Relaxed structures from a DFT study of these cases:
- interstitial H in TiSi2 (Cmcm)
- interstitial H next to a vacancy of Ti in TiSi2 (Cmcm)
- off-center H on Si's site in TiSi2 (Cmcm)

They can include metastable forms and reference structures, such as a clean host or a free molecule. Learned potentials proposed many of the starting structures, and made any amorphous part.

A periodic cell (HSi144Ti72), relaxed in r2SCAN:
217
Lattice="-10.5825 0 -10.6963 10.5825 0 -10.6963 10.5825 -13.5139 0" pbc="T T T"
Si 1.764 -3.378 -20.498
Si 1.764 -0.643 -18.769
Ti 7.058 -12.12 -18.719
Ti 10.583 -12.111 -18.72
Si 5.292 -10.133 -18.719
Si 8.818 -10.127 -18.719
Si 3.528 -7.557 -18.721
Si 7.055 -7.545 -18.718
Ti 1.764 -5.374 -18.725
Ti 5.292 -5.368 -18.718
Si 3.543 -3.401 -18.734
Si -1.761 -0.788 -18.719
H 1.764 -1.94 -17.525
Si 8.82 -12.726 -16.936
Si 12.346 -12.659 -16.921
Si 7.056 -10.14 -16.936
Si 10.582 -10.13 -16.934
Ti 5.293 -8.155 -16.936
Ti 8.818 -8.149 -16.936
Si 3.53 -5.991 -16.934
Si 7.055 -5.968 -16.935
Si 1.764 -3.531 -16.91
Si 5.292 -3.39 -16.935
Ti 0.024 -1.408 -16.949
Ti 3.504 -1.408 -16.949
Ti 3.53 -12.12 -15.154
Ti 7.059 -12.119 -15.154
Ti 10.579 -12.11 -15.15
Ti 14.113 -12.11 -15.15
Si 5.294 -10.133 -15.153
Si 8.818 -10.127 -15.153
Si 7.055 -7.545 -15.153
Si 10.582 -7.541 -15.152
Ti -1.761 -5.363 -15.153
Ti 5.289 -5.363 -15.153
Ti 8.818 -5.361 -15.152
Si -3.526 -3.375 -15.153
Si 7.054 -3.375 -15.153
Si -5.288 -0.791 -15.154
Si -1.757 -0.789 -15.154
Si 5.285 -0.789 -15.154
Si 12.346 -10.122 -15.15
Si -0.002 -7.557 -15.15
Si 3.529 -7.557 -15.15
Ti 1.764 -5.387 -15.134
Si 0.002 -3.379 -15.147
Si 3.526 -3.379 -15.147
Si 1.764 -0.743 -15.143
Si 5.296 -12.728 -13.374
Si 8.819 -12.728 -13.369
Si 12.346 -12.709 -13.359
Si 15.873 -12.728 -13.369
Si 3.529 -10.138 -13.374
Si 7.056 -10.14 -13.371
Si 10.581 -10.135 -13.367
Si 14.111 -10.135 -13.367
Ti 1.764 -8.152 -13.369
Ti 5.294 -8.152 -13.37
Ti 8.818 -8.15 -13.37
Ti 12.346 -8.15 -13.37
Si -0.004 -5.975 -13.366
Si 3.532 -5.975 -13.366
Si 7.055 -5.968 -13.37
Si 10.583 -5.967 -13.369
Si -1.765 -3.383 -13.367
Si 1.764 -3.386 -13.364
Si 5.293 -3.383 -13.367
Si 8.819 -3.382 -13.37
Ti -3.526 -1.395 -13.371
Ti 0.002 -1.395 -13.369
Ti 3.526 -1.395 -13.369
Ti 7.053 -1.395 -13.371
Ti -0.008 -12.112 -11.6
Ti 3.535 -12.112 -11.6
Ti 7.055 -12.119 -11.588
Ti 10.581 -12.118 -11.586
Ti 14.112 -12.118 -11.586
Ti 17.638 -12.119 -11.588
Si 1.764 -10.125 -11.594
Si 5.294 -10.129 -11.589
Si 8.818 -10.131 -11.587
Si 12.346 -10.13 -11.586
Si 15.874 -10.131 -11.587
Si -3.528 -7.545 -11.588
Si -0.002 -7.547 -11.585
Si 3.529 -7.547 -11.585
Si 7.056 -7.545 -11.588
Si 10.582 -7.547 -11.589
Si 14.111 -7.547 -11.589
Ti -5.291 -5.361 -11.588
Ti -1.765 -5.362 -11.587
Ti 1.764 -5.364 -11.585
Ti 5.292 -5.362 -11.587
Ti 8.818 -5.361 -11.588
Ti 12.346 -5.362 -11.586
Si -7.056 -3.374 -11.587
Si -3.527 -3.374 -11.589
Si 0 -3.375 -11.586
Si 3.528 -3.375 -11.586
Si 7.054 -3.374 -11.589
Si 10.584 -3.374 -11.587
Si -8.819 -0.776 -11.582
Si -5.292 -0.789 -11.588
Si -1.763 -0.79 -11.587
Si 1.764 -0.788 -11.587
Si 5.291 -0.79 -11.587
Si 8.82 -0.789 -11.588
Si 1.764 -12.64 -9.851
Si 5.291 -12.726 -9.806
Si 8.817 -12.727 -9.805
Si 12.346 -12.726 -9.804
Si 15.876 -12.727 -9.805
Si 19.402 -12.726 -9.806
Si -0.001 -10.132 -9.81
Si 3.529 -10.132 -9.81
Si 7.055 -10.14 -9.805
Si 10.582 -10.141 -9.805
Si 14.11 -10.141 -9.805
Si 17.638 -10.14 -9.805
Ti -1.765 -8.15 -9.804
Ti 1.764 -8.151 -9.806
Ti 5.292 -8.15 -9.804
Ti 8.818 -8.153 -9.805
Ti 12.346 -8.155 -9.807
Ti 15.875 -8.153 -9.805
Si -3.527 -5.969 -9.805
Si 0 -5.966 -9.805
Si 3.528 -5.966 -9.805
Si 7.055 -5.969 -9.805
Si 10.579 -5.975 -9.806
Si 14.113 -5.975 -9.806
Si -5.287 -3.384 -9.809
Si -1.764 -3.383 -9.804
Si 1.764 -3.383 -9.804
Si 5.291 -3.383 -9.804
Si 8.815 -3.384 -9.809
Ti -7.059 -1.392 -9.798
Ti -3.528 -1.395 -9.805
Ti 0 -1.395 -9.804
Ti 3.528 -1.395 -9.804
Ti 7.056 -1.395 -9.805
Ti 10.586 -1.392 -9.798
Ti 3.527 -12.111 -8.024
Ti 7.052 -12.12 -8.023
Ti 10.581 -12.121 -8.023
Ti 14.111 -12.121 -8.023
Si 1.764 -10.118 -8.022
Si 5.292 -10.127 -8.022
Si 8.818 -10.133 -8.023
Si 12.346 -10.135 -8.023
Si 10.582 -7.557 -8.025
Si 0 -7.54 -8.022
Si 3.528 -7.54 -8.022
Si 7.055 -7.545 -8.022
Ti -1.764 -5.362 -8.022
Ti 1.764 -5.361 -8.022
Ti 5.292 -5.362 -8.022
Ti 8.818 -5.368 -8.022
Si -3.527 -3.376 -8.023
Si 0 -3.374 -8.022
Si 3.528 -3.374 -8.022
Si 7.055 -3.376 -8.023
Si 10.567 -3.401 -8.038
Si -5.294 -0.788 -8.023
Si -1.766 -0.789 -8.022
Si 1.764 -0.789 -8.022
Si 5.294 -0.789 -8.022
Si 5.29 -12.726 -6.24
Si 8.816 -12.727 -6.24
Si 12.346 -12.726 -6.24
Si 15.877 -12.727 -6.24
Si 3.528 -10.13 -6.238
Si 7.054 -10.14 -6.239
Si 10.582 -10.143 -6.24
Si 14.111 -10.143 -6.24
Ti 8.817 -8.155 -6.239
Ti 12.346 -8.159 -6.239
Ti 1.764 -8.148 -6.239
Ti 5.292 -8.149 -6.24
Si 0 -5.965 -6.239
Si 3.528 -5.965 -6.239
Si 7.055 -5.968 -6.239
Si 10.58 -5.991 -6.238
Si -1.765 -3.383 -6.239
Si 1.764 -3.382 -6.239
Si 5.292 -3.383 -6.239
Si 8.818 -3.39 -6.239
Ti -3.535 -1.398 -6.241
Ti -0.001 -1.395 -6.24
Ti 3.529 -1.395 -6.24
Ti 7.062 -1.398 -6.241
Ti 7.051 -12.119 -4.457
Ti 10.58 -12.12 -4.458
Si 5.292 -10.127 -4.457
Si 8.817 -10.133 -4.457
Si 12.346 -10.134 -4.457
Si 3.528 -7.541 -4.456
Si 7.055 -7.545 -4.457
Ti 1.764 -5.361 -4.456
Ti 5.292 -5.361 -4.456
Si 0 -3.373 -4.456
Si 3.528 -3.373 -4.456
Si -1.767 -0.791 -4.458
Si 1.764 -0.79 -4.458
Si 8.814 -12.728 -2.677
Si 12.346 -12.726 -2.679
Si 7.054 -10.14 -2.674
Si 10.581 -10.138 -2.678
Ti 5.292 -8.15 -2.674
Ti 8.816 -8.152 -2.674
Si 3.527 -5.967 -2.673
Si 7.055 -5.968 -2.674
Si 1.764 -3.382 -2.672
Si 5.291 -3.382 -2.673
Ti 0.001 -1.393 -2.673
Ti 3.527 -1.393 -2.673
Si 8.816 -10.129 -0.893

A periodic cell (HSi144Ti72), relaxed in r2SCAN:
217
Lattice="-10.5825 0 -10.6963 10.5825 0 -10.6963 10.5825 -13.5139 0" pbc="T T T"
Si 1.764 -3.35 -20.501
Ti 7.055 -12.119 -18.719
Ti 10.582 -12.118 -18.718
Si 5.292 -10.135 -18.716
Si 8.819 -10.131 -18.718
Si 3.534 -7.562 -18.713
Si 7.055 -7.545 -18.718
Ti 1.764 -5.357 -18.735
Ti 5.297 -5.355 -18.708
Si -0.003 -3.365 -18.719
Si 3.531 -3.365 -18.719
Si -1.765 -0.785 -18.718
Si 1.764 -0.78 -18.719
Si 8.819 -12.723 -16.935
Si 12.346 -12.722 -16.935
Si 7.055 -10.141 -16.935
Si 10.583 -10.139 -16.936
Ti 5.292 -8.153 -16.935
Ti 8.819 -8.152 -16.936
Si 3.526 -5.974 -16.937
Si 7.058 -5.97 -16.933
Si 1.764 -3.378 -16.936
Si 5.292 -3.378 -16.934
Ti 0 -1.392 -16.937
Ti 3.527 -1.392 -16.937
Ti 3.528 -12.119 -15.153
Ti 7.055 -12.119 -15.153
Ti 10.582 -12.119 -15.153
Ti 14.11 -12.119 -15.153
Si 1.764 -10.132 -15.152
Si 5.292 -10.132 -15.152
Si 8.818 -10.132 -15.154
Si 12.346 -10.132 -15.155
Si 0.001 -7.546 -15.152
Si 3.527 -7.546 -15.152
Si 7.055 -7.547 -15.153
Si 10.583 -7.546 -15.154
Ti -1.762 -5.362 -15.155
Ti 1.764 -5.363 -15.157
Ti 5.29 -5.362 -15.155
Ti 8.82 -5.362 -15.151
Si -3.528 -3.374 -15.153
Si 0 -3.374 -15.155
Si 3.528 -3.374 -15.155
Si 7.055 -3.374 -15.153
Si -5.291 -0.787 -15.152
Si -1.764 -0.787 -15.154
Si 1.764 -0.788 -15.155
Si 5.291 -0.787 -15.154
Si 5.291 -12.723 -13.371
Si 8.819 -12.726 -13.371
Si 12.346 -12.728 -13.371
Si 15.874 -12.726 -13.371
Si 3.527 -10.139 -13.37
Si 7.055 -10.141 -13.371
Si 10.582 -10.143 -13.372
Si 14.111 -10.143 -13.372
Ti 1.764 -8.152 -13.37
Ti 5.291 -8.152 -13.37
Ti 8.818 -8.153 -13.371
Ti 12.346 -8.155 -13.369
Si 0 -5.968 -13.371
Si 3.527 -5.968 -13.371
Si 7.052 -5.97 -13.373
Si 10.584 -5.974 -13.369
Si -1.763 -3.383 -13.371
Si 1.764 -3.384 -13.372
Si 5.29 -3.383 -13.371
Si 8.818 -3.378 -13.372
Ti -3.527 -1.393 -13.371
Ti 0 -1.395 -13.372
Ti 3.527 -1.395 -13.372
Ti 7.054 -1.393 -13.371
Ti -0.001 -12.118 -11.588
Ti 3.528 -12.118 -11.588
Ti 7.056 -12.119 -11.588
Ti 10.582 -12.123 -11.588
Ti 14.11 -12.123 -11.588
Ti 17.637 -12.119 -11.588
Si -1.764 -10.131 -11.588
Si 1.764 -10.13 -11.587
Si 5.291 -10.131 -11.588
Si 8.818 -10.135 -11.59
Si 12.346 -10.142 -11.593
Si 15.874 -10.135 -11.59
Si 10.576 -7.562 -11.594
Si 14.117 -7.562 -11.594
Si -3.528 -7.545 -11.588
Si 0 -7.544 -11.588
Si 3.528 -7.544 -11.588
Si 7.055 -7.545 -11.588
Ti -5.286 -5.355 -11.598
Ti -1.764 -5.362 -11.588
Ti 1.764 -5.362 -11.588
Ti 5.291 -5.362 -11.588
Ti 8.813 -5.355 -11.598
Ti 12.346 -5.357 -11.571
Si -7.052 -3.365 -11.588
Si -3.525 -3.371 -11.589
Si 0 -3.374 -11.588
Si 3.527 -3.374 -11.588
Si 7.052 -3.371 -11.589
Si 10.579 -3.365 -11.588
Si -8.819 -0.78 -11.587
Si -5.29 -0.785 -11.588
Si -1.763 -0.79 -11.588
Si 1.764 -0.792 -11.588
Si 5.291 -0.79 -11.588
Si 8.817 -0.785 -11.588
Si 1.764 -12.718 -9.805
Si 5.292 -12.722 -9.805
Si 8.818 -12.729 -9.805
Si 12.346 -12.731 -9.805
Si 15.874 -12.729 -9.805
Si 19.401 -12.722 -9.805
Si 10.58 -10.152 -9.805
Si 14.112 -10.152 -9.805
Si 0 -10.139 -9.805
Si 3.528 -10.139 -9.805
Si 7.054 -10.141 -9.805
Si 17.638 -10.141 -9.805
Ti -1.765 -8.152 -9.805
Ti 1.764 -8.151 -9.805
Ti 5.293 -8.152 -9.805
Ti 8.823 -8.156 -9.805
Ti 12.346 -8.176 -9.805
Ti 15.87 -8.156 -9.805
H 12.346 -6.166 -9.805
Si -3.527 -5.969 -9.805
Si 0 -5.968 -9.805
Si 3.528 -5.968 -9.805
Si 7.054 -5.969 -9.805
Si 10.499 -5.959 -9.805
Si 14.194 -5.959 -9.805
Si -5.287 -3.377 -9.805
Si -1.763 -3.383 -9.805
Si 1.764 -3.384 -9.805
Si 5.291 -3.383 -9.805
Si 8.815 -3.377 -9.805
Ti -7.053 -1.389 -9.805
Ti -3.527 -1.393 -9.805
Ti 0 -1.396 -9.805
Ti 3.528 -1.396 -9.805
Ti 7.055 -1.393 -9.805
Ti 10.58 -1.389 -9.805
Ti 3.528 -12.118 -8.022
Ti 7.056 -12.119 -8.022
Ti 10.582 -12.123 -8.022
Ti 14.11 -12.123 -8.022
Si 1.764 -10.13 -8.023
Si 5.291 -10.131 -8.022
Si 8.818 -10.135 -8.02
Si 12.346 -10.142 -8.017
Si 10.576 -7.562 -8.016
Si 0 -7.544 -8.022
Si 3.528 -7.544 -8.022
Si 7.055 -7.545 -8.022
Ti -1.764 -5.362 -8.021
Ti 1.764 -5.362 -8.022
Ti 5.291 -5.362 -8.021
Ti 8.813 -5.355 -8.011
Si -3.525 -3.371 -8.021
Si 0 -3.374 -8.022
Si 3.527 -3.374 -8.022
Si 7.052 -3.371 -8.021
Si -5.29 -0.785 -8.022
Si -1.763 -0.79 -8.021
Si 1.764 -0.792 -8.021
Si 5.291 -0.79 -8.021
Si 5.291 -12.723 -6.239
Si 8.819 -12.726 -6.239
Si 12.346 -12.728 -6.239
Si 15.874 -12.726 -6.239
Si 3.527 -10.139 -6.24
Si 7.055 -10.141 -6.239
Si 10.582 -10.143 -6.238
Si 14.111 -10.143 -6.238
Ti 1.764 -8.152 -6.24
Ti 5.291 -8.152 -6.239
Ti 8.818 -8.153 -6.239
Ti 12.346 -8.155 -6.241
Si 0 -5.968 -6.239
Si 3.527 -5.968 -6.239
Si 7.052 -5.97 -6.237
Si 10.584 -5.974 -6.241
Si -1.763 -3.383 -6.239
Si 1.764 -3.384 -6.238
Si 5.29 -3.383 -6.239
Si 8.818 -3.378 -6.237
Ti -3.527 -1.393 -6.239
Ti 0 -1.395 -6.238
Ti 3.527 -1.395 -6.238
Ti 7.054 -1.393 -6.239
Ti 7.055 -12.119 -4.457
Ti 10.582 -12.119 -4.457
Si 5.292 -10.132 -4.458
Si 8.818 -10.132 -4.456
Si 3.527 -7.546 -4.458
Si 7.055 -7.547 -4.457
Ti 1.764 -5.363 -4.453
Ti 5.29 -5.362 -4.455
Si 0 -3.374 -4.455
Si 3.528 -3.374 -4.455
Si -1.764 -0.787 -4.456
Si 1.764 -0.788 -4.455
Si 8.819 -12.723 -2.674
Si 12.346 -12.722 -2.675
Si 7.055 -10.141 -2.674
Si 10.583 -10.139 -2.674
Ti 5.292 -8.153 -2.675
Ti 8.819 -8.152 -2.674
Si 3.526 -5.974 -2.673
Si 7.058 -5.97 -2.677
Si 1.764 -3.378 -2.673
Si 5.292 -3.378 -2.676
Ti 0 -1.392 -2.673
Ti 3.527 -1.392 -2.673

A periodic cell (HSi144Ti71), relaxed in r2SCAN:
216
Lattice="-10.5825 0 -10.6963 10.5825 0 -10.6963 10.5825 -13.5139 0" pbc="T T T"
Ti 7.058 -12.123 -18.719
Ti 10.584 -12.123 -18.718
Si 5.293 -10.134 -18.717
Si 8.82 -10.134 -18.718
Si 7.057 -7.551 -18.718
Si 3.513 -7.481 -18.709
Ti 5.293 -5.357 -18.703
Si 3.503 -3.44 -18.717
Si -1.758 -0.81 -18.717
Si 1.764 -0.784 -18.719
Si 3.419 -5.869 -16.999
Si 1.764 -3.48 -16.975
Si 8.822 -12.736 -16.938
Si 12.346 -12.734 -16.931
Si 7.056 -10.139 -16.934
Si 10.584 -10.143 -16.935
Ti 5.302 -8.156 -16.945
Ti 8.824 -8.154 -16.936
Si 7.053 -5.977 -16.93
Si 5.293 -3.379 -16.938
Ti 0.007 -1.409 -16.939
Ti 3.52 -1.409 -16.939
Ti 3.527 -12.119 -15.154
Ti 7.057 -12.121 -15.153
Ti 10.583 -12.122 -15.153
Ti 14.109 -12.122 -15.153
Si 5.291 -10.127 -15.156
Si 8.82 -10.134 -15.152
Si 7.055 -7.551 -15.152
Si -0.008 -7.484 -15.188
Si 3.536 -7.484 -15.188
Si 10.586 -7.55 -15.151
Ti -1.758 -5.369 -15.158
Ti 5.286 -5.369 -15.158
Ti 8.819 -5.364 -15.155
Si -3.523 -3.376 -15.155
Si 7.05 -3.376 -15.155
Si -5.291 -0.783 -15.154
Si -1.76 -0.793 -15.153
Si 1.764 -0.806 -15.153
Si 5.287 -0.793 -15.153
Si 12.346 -10.13 -15.149
Ti 1.764 -5.356 -15.134
Si 0.006 -3.37 -15.149
Si 3.522 -3.37 -15.149
Si 5.29 -12.723 -13.37
Si 8.819 -12.725 -13.371
Si 12.346 -12.73 -13.373
Si 15.874 -12.725 -13.371
Si 3.526 -10.134 -13.378
Si 7.054 -10.141 -13.371
Si 10.583 -10.139 -13.366
Si 14.109 -10.139 -13.366
Ti 5.289 -8.15 -13.375
Ti 8.819 -8.152 -13.369
Ti 1.764 -8.14 -13.388
Ti 12.346 -8.145 -13.356
Si -0.008 -5.97 -13.366
Si 3.535 -5.97 -13.366
Si 7.05 -5.968 -13.375
Si 10.578 -5.975 -13.373
Si -1.761 -3.385 -13.374
Si 1.764 -3.374 -13.37
Si 5.288 -3.385 -13.374
Si 8.821 -3.381 -13.369
Ti -3.527 -1.394 -13.371
Ti -0.001 -1.39 -13.366
Ti 3.529 -1.39 -13.366
Ti 7.055 -1.394 -13.371
Ti 0.001 -12.119 -11.588
Ti 3.527 -12.119 -11.588
Ti 7.053 -12.121 -11.588
Ti 10.582 -12.12 -11.588
Ti 14.11 -12.12 -11.588
Ti 17.64 -12.121 -11.588
Si -1.762 -10.131 -11.591
Si 1.764 -10.126 -11.595
Si 5.289 -10.131 -11.591
Si 8.817 -10.13 -11.587
Si 12.346 -10.125 -11.577
Si 15.875 -10.13 -11.587
Si -3.526 -7.548 -11.59
Si 0.002 -7.549 -11.592
Si 3.525 -7.549 -11.592
Si 7.054 -7.548 -11.59
Si 10.562 -7.52 -11.573
Si 14.13 -7.52 -11.573
Ti -5.288 -5.365 -11.598
Ti -1.765 -5.363 -11.584
Ti 1.764 -5.359 -11.593
Ti 5.292 -5.363 -11.584
Ti 8.815 -5.365 -11.598
Ti 12.346 -5.363 -11.564
Si -7.057 -3.367 -11.59
Si -3.53 -3.372 -11.586
Si -0.001 -3.371 -11.585
Si 3.529 -3.371 -11.585
Si 7.057 -3.372 -11.586
Si 10.584 -3.367 -11.59
Si -8.819 -0.798 -11.587
Si -5.294 -0.791 -11.588
Si -1.765 -0.786 -11.586
Si 1.764 -0.785 -11.584
Si 5.292 -0.786 -11.586
Si 8.822 -0.791 -11.588
Si 1.764 -12.73 -9.808
Si 5.288 -12.735 -9.802
Si 8.818 -12.723 -9.805
Si 12.346 -12.72 -9.805
Si 15.874 -12.723 -9.805
Si 19.404 -12.735 -9.802
Si 0.001 -10.142 -9.806
Si 3.526 -10.142 -9.806
Si 7.054 -10.139 -9.807
Si 10.577 -10.14 -9.799
Si 14.116 -10.14 -9.799
Si 17.639 -10.139 -9.807
Ti -1.76 -8.153 -9.805
Ti 1.764 -8.151 -9.806
Ti 5.287 -8.153 -9.805
Ti 8.814 -8.155 -9.795
Ti 12.346 -8.154 -9.817
Ti 15.878 -8.155 -9.795
H 12.346 -6.134 -9.775
Si -3.53 -5.975 -9.806
Si 0 -5.971 -9.807
Si 3.528 -5.971 -9.807
Si 7.057 -5.975 -9.806
Si 10.563 -5.871 -9.763
Si 14.13 -5.871 -9.763
Si -5.285 -3.381 -9.799
Si -1.765 -3.381 -9.804
Si 1.764 -3.382 -9.804
Si 5.292 -3.381 -9.804
Si 8.813 -3.381 -9.799
Si 12.346 -3.432 -9.77
Ti -7.061 -1.407 -9.802
Ti -3.525 -1.391 -9.806
Ti 0 -1.393 -9.804
Ti 3.528 -1.393 -9.804
Ti 7.053 -1.391 -9.806
Ti 10.588 -1.407 -9.802
Ti 3.526 -12.123 -8.022
Ti 7.052 -12.123 -8.023
Ti 10.583 -12.123 -8.022
Ti 14.11 -12.123 -8.022
Si 1.764 -10.134 -8.023
Si 5.29 -10.134 -8.022
Si 8.817 -10.134 -8.021
Si 12.346 -10.121 -8.022
Si 7.053 -7.551 -8.022
Si 0 -7.544 -8.022
Si 3.527 -7.544 -8.022
Si 10.597 -7.481 -8.013
Ti -1.769 -5.361 -8.021
Ti 1.764 -5.362 -8.021
Ti 5.296 -5.361 -8.021
Ti 8.817 -5.357 -8.007
Si -3.53 -3.369 -8.02
Si -0.001 -3.373 -8.021
Si 3.529 -3.373 -8.021
Si 7.057 -3.369 -8.02
Si 10.607 -3.44 -8.021
Si -5.297 -0.81 -8.021
Si -1.764 -0.784 -8.021
Si 1.764 -0.783 -8.021
Si 5.291 -0.784 -8.021
Si 10.691 -5.869 -6.303
Si 5.288 -12.736 -6.242
Si 8.819 -12.72 -6.24
Si 12.346 -12.718 -6.24
Si 15.874 -12.72 -6.24
Si 3.526 -10.143 -6.239
Si 7.054 -10.139 -6.238
Si 10.578 -10.131 -6.246
Si 14.114 -10.131 -6.246
Ti 1.764 -8.152 -6.24
Ti 5.286 -8.154 -6.239
Ti 8.808 -8.156 -6.249
Ti 12.346 -8.141 -6.235
Si 0.001 -5.971 -6.237
Si 3.527 -5.971 -6.237
Si 7.057 -5.977 -6.234
Si -1.764 -3.381 -6.238
Si 1.764 -3.382 -6.238
Si 5.291 -3.381 -6.238
Si 8.817 -3.379 -6.242
Ti -3.525 -1.391 -6.237
Ti 0 -1.392 -6.239
Ti 3.527 -1.392 -6.239
Ti 7.052 -1.391 -6.237
Ti 7.053 -12.121 -4.457
Ti 10.583 -12.119 -4.457
Si 5.29 -10.134 -4.456
Si 8.819 -10.127 -4.46
Si 12.346 -10.117 -4.472
Si 7.055 -7.551 -4.456
Si 3.524 -7.55 -4.454
Ti 5.291 -5.364 -4.459
Si -0.001 -3.372 -4.457
Si 3.528 -3.372 -4.457
Si -1.764 -0.783 -4.457
Si 1.764 -0.782 -4.458
Ti 1.764 -5.36 -4.445
Si 8.82 -12.723 -2.673
Si 12.346 -12.724 -2.672
Si 7.056 -10.141 -2.675
Si 10.584 -10.134 -2.682
Ti 5.291 -8.152 -2.673
Ti 8.821 -8.15 -2.678
Si 3.532 -5.975 -2.677
Si 7.06 -5.968 -2.678
Si 1.764 -3.374 -2.67
Si 5.289 -3.381 -2.672
Ti 0 -1.39 -2.677
Ti 3.527 -1.39 -2.677
